| compound | symmetry | case | method | remark | surface energy [J/m²] | observed |
|---|---|---|---|---|---|---|
| Hf-Ni-Ir compound Hf4NiIr | I422, tetragonal | (3 2 1)-oriented surface | r2SCAN meta-GGA | - | 2.09 | - |
| (10-14) Sr7MgAl12O24Se2 surface | R3m, rhombohedral | - | r2SCAN meta-GGA | - | 1.33 | - |
| Sr-Pd-Bi compound SrPd2Bi2 | P21/m, monoclinic | (0 1 3)-oriented surface | r2SCAN+rVV10 | - | 0.82 | - |
| Zr4Rh2N | Fd-3m | (100) surface | GGA-PBEsol | - | 2.21 | - |
| Er-Cu-Al compound Er6Cu16Al7 | Fm-3m, cubic | (3 3 1)-oriented surface | r2SCAN meta-GGA | - | 1.67 | - |
| TlBC4N4 | I41/a | (101) surface | r2SCAN meta-GGA | - | 0.11 | - |
| (10-14) barium copper tin sulfide surface | P3121, trigonal | - | r2SCAN+rVV10 | - | 0.65 | - |
| (21-30) Y2CTe surface | P63/mmc, hexagonal | - | r2SCAN meta-GGA | - | 0.90 | - |
| (1 0 1) La5Ge3N surface | I4/mcm, tetragonal | - | r2SCAN+rVV10 | perhaps lowered by a distortion | 1.06 | - |
| K2ZnSnSe4 | I-42m | (301) surface | r2SCAN meta-GGA | may be polar | 0.35 | - |
| (1 0 1) zinc gallium sulfide surface | P-42m, tetragonal | - | r2SCAN+rVV10 | - | 0.75 | - |
| TmAgPb | P-62m | (10-10) surface | r2SCAN meta-GGA | - | 1.08 | - |
| (1 3 0) Sc4SiS2 surface | Cmcm, orthorhombic | - | r2SCAN meta-GGA | - | 0.95 | - |
| V-Mo compound V2Mo13 | P-1, triclinic | (0 1 0)-oriented surface | r2SCAN meta-GGA | - | 3.37 | - |
| UVC2 (uranium vanadium carbide) | Pnma, orthorhombic | (1 0 3)-oriented surface | r2SCAN meta-GGA | - | 2.51 | - |
| La2In3Sn3 | P4mm | (111) surface | r2SCAN meta-GGA | - | 0.72 | - |
| Ir2ZnAl | P4/mmm | (102) surface | r2SCAN meta-GGA | - | 2.34 | - |
| Mo2Co3Si (molybdenum cobalt silicide) | P63/mmc, hexagonal | (11-22)-oriented surface | r2SCAN meta-GGA | - | 2.72 | - |
| KFeP (potassium iron phosphide) | P4/nmm, tetragonal | (0 0 1)-oriented surface | r2SCAN+rVV10 | - | 0.17 | - |
| La-Rh-Bi compound La3RhBi | Pnma, orthorhombic | (0 0 1)-oriented surface | r2SCAN+rVV10 | - | 0.90 | - |
| Gd-Mg-Au compound GdMgAu | P-62m, hexagonal | (21-31)-oriented surface | r2SCAN meta-GGA | - | 1.10 | - |
| (2 1 1) palladium surface | - | - | r2SCAN meta-GGA | - | 1.76 | Pd (fcc, Fm-3m): mean surface energy 2.1 J/m² |
| Nb3Ru5B2 | P4/mbm | (310) surface | r2SCAN meta-GGA | - | 3.04 | - |
| Hg-Cd-Pb compound HgCd3Pb2 | R-3m, rhombohedral | (01-15)-oriented surface | r2SCAN meta-GGA | perhaps lowered by a distortion | 0.32 | - |
| HfAl2Ge | I4/mmm | (110) surface | r2SCAN+rVV10 | - | 1.51 | - |
| Sr-Mg-Al compound SrMg6Al2 | R-3m, rhombohedral | (10-11)-oriented surface | r2SCAN+rVV10 | - | 0.70 | - |
| ScIn15Sb16 (scandium indium antimonide) | Cm, monoclinic | (0 4 1)-oriented surface | r2SCAN+rVV10 | - | 0.48 | - |
| Au3Al(NO2)4(NO3)16 | P-1 | (101) surface | r2SCAN+rVV10 | - | 0.23 | - |
| W-Mo compound WMo | Cmmm, orthorhombic | (1 3 1)-oriented surface | GGA-PBEsol | - | 3.51 | - |
| CaTi4N6 | C2/m | (10-1) surface | r2SCAN meta-GGA | - | 0.44 | - |
| Pt-In compound Pt2In3 | P-3m1, trigonal | (0001)-oriented surface | r2SCAN+rVV10 | - | 1.26 | - |
| (1 0 0) KLuGe2O6 surface | C2/c, monoclinic | - | r2SCAN+rVV10 | - | 1.14 | - |